Q: What does BEEF-vdW give for a (010)-oriented surface of Mo2P3As (Cm) (6.3 Å thick)?
A: The WF is 4.8 eV.

Task: estimate the PBEsol result for a (100)-oriented surface of La5RuSe4 (I4/m) (9.5 Å thick).
Answer: WF 2.5 eV

Q: What does r²SCAN+SOC give for a (110)-oriented surface of Nb5Mo (P4/mmm) (4.6 Å thick)?
A: The WF is 4.4 eV.

Q: What does vdW-DF3-opt1 give for a (100)-oriented surface of CaPdGa2Ge (I4mm) (4.1 Å thick)?
A: The WF is 4.0 eV.

Task: estimate the r²SCAN+SOC result for a (001)-oriented surface of Ta4In (I4/m) (5.2 Å thick).
Answer: WF 3.7 eV

Q: What does r2SCAN give for a (001)-oriented surface of BaAg4Zn4 (I4/m) (9.1 Å thick)?
A: The WF is 4.3 eV.

Task: estimate the PBEsol result for a (110)-oriented surface of Ta2Ru3 (I4/mmm) (8.9 Å thick).
Answer: WF 4.6 eV

Task: estimate the HSE06 result for the (10-10) surface of LaIrSb (P-62m) (19.4 Å film).
Answer: WF 2.7 eV

Task: estimate the r2SCAN result for the (100) surface of TiRh2Al (I4/mmm) (6.2 Å film).
Answer: WF 4.5 eV

Task: estimate the vdW-DF-cx result for the (100) surface of RuRh2Pt (I-4m2) (9.5 Å film).
Answer: WF 5.4 eV

Q: What does PBEsol+D3(BJ) give for the (100) surface of La4BBrCl4 (C2/m) (8.6 Å film)?
A: The WF is 3.0 eV.

Q: What does PBEsol give for a (010)-oriented surface of LaIrZn (Pnma) (8.3 Å thick)?
A: The WF is 3.2 eV.

Task: estimate the HSE06 result for a (10-10)-oriented surface of Ca3NiIn3Ge2 (P-62m) (12.6 Å thick).
Answer: WF 3.3 eV

Q: What does HSE06 give for a (101)-oriented surface of Pt4NiAg (P4/mmm) (8.0 Å thick)?
A: The WF is 4.9 eV.

Task: estimate the r2SCAN result for a (001)-oriented surface of NbNiAs (Pnma) (3.6 Å thick).
Answer: WF 3.9 eV

Task: estimate the BEEF-vdW result for a (10-11)-oriented film of AlP3 (thickness ≈ 10 Å, Ge substituted for the outermost Al).
Answer: WF 4.6 eV

Q: What does HSE12s give for a (110)-oriented surface of Sr3CaZn2 (P4/mmm) (5.5 Å thick)?
A: The WF is 2.6 eV.

Task: estimate the r²SCAN+SOC result for a (101)-oriented surface of Ag2Cu3 (P4/mmm) (8.3 Å thick).
Answer: WF 4.3 eV

Q: What does HSE06 give for a (100)-oriented film of CaMgGa2Al (thickness ≈ 11 Å, In substituted for the outermost Al)?
A: The WF is 4.0 eV.

Task: estimate the r2SCAN result for a (010)-oriented surface of LiAg3Ru2O6 (C2/m) (8.9 Å thick).
Answer: WF 4.9 eV

Q: What does HSEsol give for a (11-20)-oriented surface of Nb2CuCS2 (P3m1) (10.0 Å thick)?
A: The WF is 4.5 eV.

Task: estimate the r2SCAN result for a (010)-oriented surface of SrRh2Bi2 (P21/m) (7.1 Å thick).
Answer: WF 3.8 eV

Q: What does HISS+SOC give for the (100) surface of LaPtAuSi2 (P4/nmm) (6.5 Å film)?
A: The WF is 4.1 eV.

Q: What does HSE06 give for the (110) surface of FePd2Cu (P4/mmm) (7.7 Å film) (remark: doubtful: the cells may be in different spin or electronic states, so their differences needn't come from the stated change)?
A: The WF is 4.6 eV.